Q: What does r2SCAN give for a Zn atom (bonded to 5 O; 3.84 Å from the defect) at an O vacancy (charge 0; the missing O was bonded to 2 In and 2 Zn; nearest metals Zn at 1.7 Å, In at 2.1 Å, In at 2.1 Å, Zn at 2.7 Å and Zn at 3.3 Å) in amorphous oxide of In and Zn in the atomic ratio 1:2 (remark: not checked against measurements; a learned potential made the glass; it may ionize in a larger cell; with the core hole its sign may differ)?
A: The initial-state ΔBE(Zn 1s) vs. the Zn mean in the defect-free film is -0.26 eV and the initial-state Zn 1s core-level binding energy shift relative to the same atom in the defect-free structure is -0.03 eV.

Q: What does r2SCAN give for a Zn atom (bonded to 4 O; 3.90 Å from the defect) at an O vacancy with one H 3.0 Å away (charge -1; as H on metal; the missing O was bonded to 1 Ga and 2 Zn; the metals nearest to the vacant site are Ga at 1.6 Å, Zn at 1.7 Å, Zn at 2.0 Å, Zn at 3.0 Å and Zn at 3.2 Å) in a-In–Ga–Zn–O with cation ratio In:Ga:Zn = 5:1:3 (remark: not checked against measurements; a learned potential made the glass; it may ionize in a larger cell; metals trap two of the electrons, and in HSE06 such forms are almost never as stable as charge +1; without the cell's charged background, about 0.2 eV higher per unit of positive charge; with the core hole its sign may differ)?
A: The initial-state ΔBE(Zn 1s) vs. the Zn mean in the defect-free film is -0.05 eV and the initial-state Zn 1s core-level binding energy shift relative to the same atom in the defect-free structure is -0.02 eV.